Computed values

Within MACE-MPA-0 (machine-learned potential), the (112̄0) SrCuSb surface (space group P6₃/mmc) (8.9 Å thick layer) is found to have a surface formation energy of 0.78 J m-2.

Within DFT (PBEsol), the (001) surface of SnZnSi2O6 (space group C2/c) (10.2 Å film) is found to have a surface formation energy of 0.58 J m-2.